We ran r2SCAN meta-GGA on tetragonal LiCuSe [P4/nmm] and found that its ρ_calc is 4.99 g/cm³, its energy above the convex hull of competing phases is 80 meV per atom and its cohesive energy per atom is 3.38 eV atom⁻¹. We ran r2SCAN meta-GGA on orthorhombic ordered Sr₀.₅Ca₁.₅Cu [Amm2] and found that its volume per atom is 32 Å^3/atom. We ran r2SCAN meta-GGA on tetragonal LiRhGe [P4/nmm] and found that its volume per atom is 17 Å^3/atom. When cubic Ru₂ZrGe [Fm3̄m] is calculated with r2SCAN meta-GGA, the ρ_calc is 9.98 g/cm³, the energy above the convex hull of competing phases is -21 meV per atom and the cohesive energy per atom is 6.20 eV atom⁻¹.